- clean hexagonal La2O3(0001), surface O atom (bonded to O and 3 La; 1.4 Å below the adsorbate-free surface's top heavy atom) beside reacted ClF3 (split into ClF (on La) and 2 × F (on La)), coverage 0.83 × 10¹⁴ cm⁻²: r²SCAN ΔSCF on r²SCAN+rVV10 geometries (remark: its lab check passed, but had no case like this; the substrate's O line converged slowly; other products may be lower) initial-state part of BE(O 1s) − BE(substrate O 1s) 2.60 eV
- hydroxylated monoclinic ZrO2(-111) surface (4.5 bridging OH/nm²), O atom (in C9H17N2O3Zr; bonded to C and O, and to Zr of the surface) of the adsorbed product of the step O-Zr(C5H5)(NMe2)2* + O3 → O-Zr(C5H5)(NMe2)(NMeCH2-OOOH)* (earlier: ZrCp(NMe2)3 binds at O-H and loses NMe2 as HNMe2), coverage 0.75 × 10¹⁴ cm⁻²: r²SCAN ΔSCF on r²SCAN+rVV10 geometries (remark: not checked against measurements; the product may have lower forms) O 1s BE shift due to initial-state effects (reference: O attached to one O in an isolated O3 molecule) -0.90 eV
- hydroxylated bixbyite In2O3(111), with 3.4 bridging OH per nm², O atom (in C2H6InO3; bonded to C and O) of the adsorbed product of the step O-InMe2* + O3 → O-InMe(CH2-OOOH)* (earlier: InMe3 binds at O-H and loses Me as CH4), coverage 0.56 per nm²: r²SCAN ΔSCF on r²SCAN+rVV10 geometries (remark: not checked against measurements; the product may have lower forms) O 1s BE shift due to initial-state effects (reference: O attached to one O in an isolated O3 molecule) -1.34 eV
- surface-fluorinated monoclinic HfO2(001) bearing 7.6 bridging fluorine atoms per square nanometer, surface O atom (bonded to O and 3 Hf; 2.8 Å below the adsorbate-free surface's top heavy atom) beside reacted F2 (split into 2 × F (on Hf)), coverage 0.95 × 10¹⁴ cm⁻²: r²SCAN ΔSCF on r²SCAN+rVV10 geometries (remark: its lab check passed, but had no case like this; one of several forms of this termination; the surface is metastable, as it has a lower form; other products may be lower) initial-state part of BE(O 1s) − BE(substrate O 1s) 2.81 eV